DFT results

crystal  space group  case  method  remark  result
tetragonal CuMnSb  I-4m2  neutral Cu_Sb, periodic cell with 24 atoms  r²SCAN  -  DOS within ~0.4 eV of EF 0.269 states/eV per atom; spin polarisation near the Fermi level -3.29 %; M_tot per cell 0.354 Bohr magnetons; maximum local spin moment 4.184 Bohr magnetons
orthorhombic AsLi9Sb2  Cmcm  -  MACE-MPA-0 (machine-learned potential)  -  formation energy from the elements -0.6 eV atom⁻¹
monoclinic ordered Ge0.5Si0.5O2  P21/c  (001) surface plane, 4.7 Å thick film  HSE06@PBE  -  calculated min. direct gap 6.266 eV
elpasolite (AlF6K2Na)  -  (110) surface plane, 11.5 Å thick film  HSE06@PBE  -  calculated min. direct gap 7.512 eV
monoclinic MoSeTe  Pm  -  r2SCAN+D3(BJ)  -  DOS within ~0.4 eV of EF 0.294 states/eV per atom
cubic GeMg2  -  (111) surface plane, 11.0 Å thick film  HSE06+D3(BJ)  -  electron affinity 2.6 eV
BiSbSnTe4  -  As_Te (next to 3 Bi and 3 Sn) in a sheet, on 1 of 16 sublattice sites  PBE  -  work function 5.1 eV
2H-AlP  -  (11-20) surface plane, 17.4 Å thick film  r²SCAN  -  E_vac − E_VBM 5.9 eV
orthorhombic CHfNTi3  Amm2  neutral V_Ti (next to 1 C and 2 N), periodic cell with 24 atoms  PBEsol  -  DOS within ~0.4 eV of EF 0.673 states/eV per atom
CoB  -  (010) film, about 11 Å thick, with P for the outermost B  rSCAN  -  DOS within ~0.2 eV of EF 0.696 states/eV per atom
monoclinic La4O9Y2  C2/m  (001) surface plane, 8.8 Å thick film  PBE  -  avg. NN distance rNN 2.300 Å; distance between the top and bottom atomic planes of the slab 7.494 Å; minimum distance between any two atoms 2.205 Å
cubic Mg4O8SiSn  F-43m  -  PBE  -  bulk modulus B0 142 GPa
In3AlP4  Cm  (010) surface, 6.2 Å film  r2SCAN+rVV10  doubtful: it includes the strain energy of another functional's geometry  specific surface energy 0.9 J/m2
FeS2  -  slab cut parallel to the (001) plane, around 8 Å in thickness  LDA  -  unit-cell edge length a 5.287 Å; cell parameter along the b axis 5.287 Å; avg. NN distance rNN 2.134 Å; height difference Δz between the highest and lowest atoms 6.467 Å
Si2Ti  -  slab cut parallel to the (100) plane, around 7 Å in thickness  WC  -  DOS within ~0.2 eV of EF 0.635 states/eV per atom
orthorhombic AlAs5Ga2In2  Imm2  (100) surface plane, 8.2 Å thick film  PBEsol  -  E_vac − E_VBM 4.9 eV
monoclinic ordered Hf0.5Zr0.5O2  P21  (100) surface plane, 15.3 Å thick film  r²SCAN  -  specific surface energy 1.8 J/m2
cubic Ba4Bi3  I-43d  Pb_Bi, on 1 of 12 sublattice sites  r²SCAN  -  substitution energy E_sub 1.2 eV
Hf4PtS8Se2  -  2D sheet  r2SCAN+rVV10  -  electron affinity 5.0 eV
WNbS3Te  P3m1  neutral W vacancy, 24-atom cell, from the pure elements  PBE+D3(BJ)  -  E_f 6.0 eV
orthorhombic Ge2Pt  Pnnm  (010) surface plane, 9.3 Å thick film  LDA  -  DOS within ~0.2 eV of EF 0.602 states/eV per atom
Au4Ag  C2/m  (001) surface, 6.1 Å film  PBEsol  -  work function 5.1 eV
AlCu  -  slab cut parallel to the (11-20) plane, t_film ≈ 8 Å, surface ∥ parent {110}_cubic, outermost Cu → Pt  PBE  doubtful  DOS within ~0.2 eV of EF 0.347 states/eV per atom
monoclinic N6Ti5Zr  C2/m  (100) surface plane, 19.2 Å thick film  r2SCAN+rVV10  -  work function 2.9 eV
monoclinic ordered Mg0.125Zn0.875O  Pm  -  PBEsol0  -  calculated widest gap in the density of states around EF 3.280 eV; calculated occupied-unoccupied gap 3.280 eV
orthorhombic ordered InTe0.5Se0.5  Pmn21  2D sheet, 2 layers thick  rev-vdW-DF2  -  E_vac − E_VBM 5.5 eV
Ge11C  P3m1  neutral Ge vacancy (site 11 of 11), 36-atom cell, C-rich  PBE  -  E_f 2.0 eV
orthorhombic Ca2O4Pb  Pbam  (010) surface plane, 4.9 Å thick film  PBEsol  -  E_vac − E_VBM 5.1 eV
Pb3S2Se  Immm  -  r2SCAN+rVV10  doubtful  electron effective mass m* 0.16 m0
monoclinic HfSSe  C2/m  2D sheet, 3 layers thick  r2SCAN+rVV10  -  electron affinity 5.2 eV
tetragonal H2MgNi  P4/mmm  biaxially strained by +1% in the ordered crystal's own (001) plane  PBEsol  -  unit-cell edge length a 3.285 Å; c-axis lattice parameter 3.123 Å
rhombohedral ordered AlP0.5Sb0.5  R3m  (11-20) surface plane, 4.1 Å thick film  PBE0@PBE  -  E_vac − E_VBM 6.3 eV